Calculated properties

Crystal & Symmetry & System & Functional & Remark & Result \\
\hline
HfSiO4 & I41/amd & Al on Si's site next to F on O's site, charge 0, Cs symmetry, atom: the defect's Al, with 3 O and 1 F as neighbours & r²SCAN & - & on-site force constant along the stiffest axis (all other atoms fixed) 48.6 eV/Å²; intermediate principal value of the onsite force-constant tensor Φ$_{ii}$ (all other atoms clamped) 29.4 eV/Å²; on-site force constant along the softest direction (all other atoms fixed) 20.4 eV/Å² \\
gas-phase dissociation WCp(CO) → W(CO) + Cp & - & - & CCSD(T)//ωB97X-D3(BJ) & not checked against measurements; a ground state's spin is unsure & bond strength (BDE, 0 K) 4.62 eV \\